Calculated properties

Calculations on an O atom (bonded to 2 In and 1 Ga; to 2 In and 2 Ga without the defect; 2.42 Å from the defect) at an O vacancy (charge +2; the missing O was bonded to 1 In and 2 Ga; nearest metals In at 2.2 Å, Ga at 2.2 Å, Ga at 2.3 Å, In at 3.4 Å and Zn at 3.4 Å) in amorphous In-Ga-Zn oxide (In:Ga:Zn = 2:3:1) with r²SCAN (remark: such values missed their lab check; a learned potential made the glass) yield a nuclear quadrupole coupling constant C_Q of ¹⁷O of 4.42 MHz and an EFG asymmetry parameter η of 0.43.
With PBEsol (partly with r2SCAN force constants) + T-matrix and Boltzmann transport, we obtain for the F_i defect in ZnO (defects of charge -1 at 1×10²⁰ cm⁻³, no scattering by free electrons or holes, mean over crystal directions) (remark: the same calculation in r2SCAN missed its lab check on dopants that give free carriers; the defect's scattering is probably a little low) a phonon thermal conductivity k_ph at room temperature for a Casimir length of 20 nm of 8.91 W/(m K), a phonon thermal conductivity k_ph at room temperature for a Casimir length of 100 nm of 16.5 W/(m K) and a phonon thermal conductivity k_ph at room temperature for a Casimir length of 1000 nm of 26.6 W/(m K).